PBEsol gives Ce2Pd2Cd (P4/mbm) a computed energy gap of 0.00 eV.